Formula; Space group; Case; Functional; Remark; Result
V_O near the a-Al2O3/a-InGaZnO4 interface; -; 0.7 Å deep in the a-InGaZnO4 layer measured from interface 2, bonded to 1 Al, 1 Ga and 1 In; HSE; "one site in one model; a metastable level; the glass itself may hold the carrier; this method missed its lab check; includes rebonding"; "E − E_V of amorphous InGaZnO4 for the vertical +1 → 0 transition 3.08 eV; relaxation energy after the vertical transition from charge +1 to 0 1.23 eV; E − E_V of amorphous InGaZnO4 for the vertical 0 → +1 transition 0.48 eV; relaxation energy after the vertical transition from charge 0 to +1 1.36 eV; ΔQ (+1/0) 6.0 amu^½ Å"
Ru(EtCp)2 adsorbed on Si0.5Ge0.5(100), with OH on each dimer's Si and H on its Ge, on alternate sides of the row; -; not dissociated, surface concentration 0.82E14 cm-2; r2SCAN+rVV10; "not checked against measurements; one random arrangement of the alloy"; E_ads (negative for stable adsorption) -0.97 eV
amorphous InGaZnO4 of low density (4.75 g/cm³); -; "Ga atom (neighbours O at 1.82, 1.83 and 1.84 Å; H at 1.67 Å; nearest metal Ga at 3.18 Å; 1.67 Å from the defect) at an O vacancy holding one H (charge +1; as H on metal; the missing O was bonded to 2 In and 1 Ga; nearest metals Ga at 1.9 Å, In at 2.1 Å, In at 2.5 Å, Ga at 3.3 Å and In at 3.7 Å)"; r²SCAN; "such values missed their lab check; a learned potential made the glass"; "NQCC C_Q for Ga-71 18.9 MHz; electric-field-gradient (EFG) asymmetry η 0.35"
wurtzite AlN; P63mc; interstitial N, charge +2, spin 1/2, about C1 symmetry, nucleus: N with 1 N at 1.19 Å and 2 Al at 1.95 to 1.99 Å, part of the defect, 1.19 Å from the atom with the most spin; HSE; -; net p-electron spin within the atom's projector augmented-wave sphere 0.172 electrons
the gas-phase dissociation RhCp(CO)(NCMe) → Rh(CO)(NCMe) + Cp; -; NCMe: acetonitrile; PBE0-D3(BJ)//ωB97X-D3(BJ); not checked against measurements; 0 K bond dissociation energy 2.96 eV
amorphous 10:1:1 indium-gallium-zinc oxide; -; "In atom (bonded to 5 O; 3.11 Å from the defect) at an O vacancy holding two H (charge 0; as two H on metals; the missing O was bonded to 2 In, 1 Ga and 1 Zn; nearest metals Ga at 2.2 Å, Zn at 2.2 Å, In at 2.2 Å, In at 2.3 Å and In at 3.6 Å)"; r²SCAN; "not checked against measurements; a learned potential made the glass; with the core hole its sign may differ"; "ΔE_B(In 1s, initial state) with respect to the pristine-film In average -0.02 eV; initial-state In 1s core-level binding energy shift relative to the same atom in the defect-free structure 0.02 eV"
surface reaction NH3_ads → NH2_ads + H_ads on single-crystal Ir(111); -; -; RPBE//rev-vdW-DF2; not checked against measurements; reaction energy with each species adsorbed separately 0.44 eV
gaseous Si(SiH3)Cl2; -; name: dichloro(silyl)silicon; binary-encounter-Bethe (BEB) theory on Hartree-Fock orbitals with an ωB97M-V threshold; not checked against measurements; "electron collisional ionisation rate coefficient in a Maxwellian plasma with kT_e = 2 eV 4.3e-16 m³/s; electron collisional ionisation rate coefficient in a Maxwellian plasma with kT_e = 3 eV 3.1e-15 m³/s; electron collisional ionisation rate coefficient in a Maxwellian plasma with kT_e = 5 eV 2e-14 m³/s; electron collisional ionisation rate coefficient in a Maxwellian plasma with kT_e = 10 eV 1e-13 m³/s"
the second transition state in the aqueous cleavage of the Ge-H bond of Ge(SiH3)3-H (a cluster model of SiGe) by F⁻; -; "3 further explicit waters, etchant at 1 mol/L, direct path with no adduct; at this point: H transfer"; ωB97M-V/SMD//B3LYP-D4; -; "q_IAO(central Ge) 0.37 e; IAO atomic charge on the departing H atom -0.49 e"
the gas-phase protolysis Si(CH3)3(N(CH3)2) + HCl → SiCl(CH3)2(N(CH3)2) + CH4; -; -; ωB97M-V//ωB97X-D3(BJ); -; "Eckart κ(T) for the highest transition state at T = 100 °C 1.1; Eckart κ(T) for the highest transition state at T = 200 °C 1.1; Eckart κ(T) for the highest transition state at T = 300 °C 1; Eckart κ(T) for the highest transition state at T = 400 °C 1"
pristine Pt(111); -; reaction Hf(NMe2)4 → Hf(NMe2)3* + NMe2* (Hf(NMe2)4 = tetrakis(dimethylamido)hafnium), 1.07 nm² supercell; RPBE//r2SCAN+rVV10; "r2SCAN+rVV10 missed its lab check on barriers; a higher saddle may lie on the way; crowded by its periodic images; its electronic state is in doubt"; "E_TS − E_IS, with the adsorbed state as initial state (IS) 1.10 eV; transition-state energy relative to the separated reactants 0.91 eV"
reaction Al(C2H5)(Cp)* → Al(Cp)* + C2H5* on Al-terminated RuAl(100); -; -; harmonic transition-state theory on r2SCAN+rVV10//rev-vdW-DF2; the same calculation in rev-vdW-DF2 missed its lab check on barriers; "log10 of the rate constant of the forward reaction in s⁻¹ at 200 °C 5.2; log10 of the rate constant of the forward reaction in s⁻¹ at 300 °C 6.8; log10 of the rate constant of the forward reaction in s⁻¹ at 400 °C 8.0; log10 of the reverse rate constant in s⁻¹ at 300 °C, per site at unit coverages 10.7"
gas-phase dissociative electron attachment e⁻ + Si(tBu)F3 → Si(tBu)F2⁻ + F; -; -; ωB97M-V//ωB97X-D3(BJ); not checked against measurements; reaction threshold energy from thermochemistry at 0 K 5.19 eV
Mo(110) at a terrace loading of 3.6 Br/nm²; -; etch step *MoBr2 + *Br → MoBr3(g) (the Mo is an adatom, and takes Br from the terrace), 1.12 nm² surface cell; r2SCAN+rVV10; not checked against measurements; reaction energy, final state the adsorbed product in its most stable form found 0.34 eV
amorphous 2:2:1 indium-gallium-zinc oxide; -; "Ga atom (bonded to 5 O; 3.76 Å from the defect) at interstitial H (charge +1; as a hydroxyl; nearest metals Ga at 2.3 Å, Ga at 2.5 Å, Ga at 2.5 Å, In at 2.6 Å and Zn at 3.0 Å)"; r²SCAN; "not checked against measurements; a learned potential made the glass; without the cell's charged background, about 0.2 eV higher per unit of positive charge; with the core hole its sign may differ"; "ΔE_B(Ga 1s, initial state) with respect to the pristine-film Ga average 0.25 eV; initial-state Ga 1s core-level binding energy shift relative to the same atom in the defect-free structure 0.04 eV"
Al3Ru2; #139; off-center F_Al, aluminum site at Wyckoff position 4e; GGA-PBEsol; not checked against measurements; "formation energy relative to the most stable F site in the extreme Ru-rich limit, where a native defect has zero formation energy 0.00 eV; formation energy relative to the most stable F site in the extreme Al-rich limit, where a native defect has zero formation energy 3.36 eV; formation energy relative to the most stable F site, at the midpoint of the chemical potential range 1.54 eV"
initial complex of MoF6 with Al(CH3)2Cl on the gas-phase ligand-exchange pathway to MoClF5 + Al(CH3)2F; -; calculated as a singlet; ωB97M-V//ωB97X-D3(BJ); not checked against measurements; enthalpy relative to the separated reactants at 298 K -23.7 kJ mol⁻¹
[Zr(C5H7O2)(OH)3(H2O)] in aqueous solution; -; "distorted octahedral, singlet, ligand bound by 2 carbonyl O; ligand, in any protonation state: acetylacetonate"; B3LYP-D4/C-PCM with no outer waters; -; largest harmonic wavenumber 3845 cm-1
otherwise hydrogen-covered GaN(0001) surface; -; reaction Cl* + H* → HCl(g) (recombinative desorption) at two neighbouring top atoms (Ga-Cl and Ga-H), three out of four top-layer atoms carry H, 1.05 nm² simulation cell; ωB97M-V//r2SCAN+rVV10; not checked against measurements; energy of reaction to the separated products 3.85 eV
Si(100)-(2×1):Cl with one Cl per dimer atom; -; reaction HfCl4 → HfCl3* + Cl* (opening one of the surface's Si-Si bonds), surface cell area 1.18 nm², p = 10 Pa; transition-state theory on r2SCAN+rVV10; "this method missed its lab check on sticking probabilities; a higher saddle may lie on the way; a lower path may exist; the product can fall back, so it assumes a further step that takes 1 s; the saddle covers only part of the step; with estimated vibrations"; "log10 of the site-normalised net rate (s⁻¹) at 150 °C, parallel reactions not considered -35.7; log10 of the site-normalised net rate (s⁻¹) at 250 °C, parallel reactions not considered -31.2; log10 of the site-normalised net rate (s⁻¹) at 350 °C, parallel reactions not considered -28.2; log10 of the site-normalised net rate (s⁻¹) at 450 °C, parallel reactions not considered -25.9"
reaction Ti(N(CH3)2)2Cl2* + Al(N(CH3)2)2* → Al(N(CH3)2)2Cl* + Ti(N(CH3)2)2Cl* on Al-terminated γ-TiAl(110); -; -; harmonic transition-state theory on r2SCAN+rVV10//rev-vdW-DF2; "the same calculation in rev-vdW-DF2 missed its lab check on barriers; the energy of spin polarization is rev-vdW-DF2's; close to its periodic image, so may depend on the cell's size; the slab's lower magnetic state isn't used"; log10 of the reverse rate constant in s⁻¹ at 300 °C, per site at unit coverages 5.9
fluorite CoSi2 Σ11 (113)[1-10] symmetric tilt boundary with Zn replacing Si; -; with 2.13 solute atoms per square nanometre; LAK + Landauer transport; "the same calculation in r2SCAN missed its lab check on pure metals' clean boundaries; may not be converged"; "segregation-induced change in GB specific resistance -0.71 fΩ m²; specific resistance 1.35 fΩ m²; electron reflection coefficient R (mean) 51.8 %; G/A (Landauer) 0.3838 ×10¹⁵ S/m²"
gas-phase dissociative ionization e⁻ + GeMe(OMe)3 → Ge(OMe)3⁺ + CH3 + 2 e⁻; -; -; PBE0-D3(BJ)//ωB97X-D3(BJ); not checked against measurements; reaction threshold energy from thermochemistry at 0 K 10.45 eV
crystalline Re2(CO)10; -; molecular crystal, space group C2/c, Z = 2 in the primitive cell; rev-vdW-DF2; -; "mean bond length ⟨d(Re–C)⟩ 1.986 Å; mean Re-Re bond length 3.093 Å; shortest intermolecular oxygen–carbon contact distance 3.04 Å; shortest intermolecular carbon–carbon contact distance 3.55 Å; shortest intermolecular oxygen–oxygen contact distance 3.02 Å; shortest intermolecular rhenium–oxygen contact distance 4.03 Å"